First-principles data

Q: What does DFT (PBEsol) give for ScLa (space group No. 187)?
A: The density of states N(E) averaged over approximately EF ± 0.2 eV is 2.038 states/eV per atom, the mean Fermi velocity ⟨vF⟩ is 2.157 10⁵ m/s, the Drude plasma energy ħω_p averaged over directions is 3.631 eV, the basal-plane Drude plasma energy ħω_p is 3.451 eV, the intraband plasma frequency ωp (E ∥ c) is 3.967 eV and the bulk resistivity × MFP, directional mean is 11.36 10⁻¹⁶ Ω m².